LDA predicts that a (100) slab of tetragonal YSrSb (I4/mmm) (slab thickness = 9.5 Å) has an electronic density of states near the Fermi level (within about 0.2 eV) of 1.050 states/eV per atom.
GGA-PBEsol predicts that a strontium-for-barium substitution (7-fold site) in triclinic GaZn3Ba3 (P-1) (site fraction 1/12) has a substitution energy of -0.04 eV.
mBEEF gives a neutral Sn-on-Ag antisite (site 1 of 2) in Ag6InSn (P-6m2) (24-atom cell, from the pure elements) (remark: doubtful: it includes the strain energy of another functional's geometry) an E_f of 0.58 eV.
WC gives monoclinic CuAu3Mg (C2/c) an electronic density of states near the Fermi level (within about 0.4 eV) of 0.289 states/eV per atom.